{"formula": "Pb2CdS3", "sg": "Imm2", "xc": "SCAN+rVV10", "remark": "doubtful: it includes the strain energy of another functional's geometry", "E_form [eV atom⁻¹]": -0.63}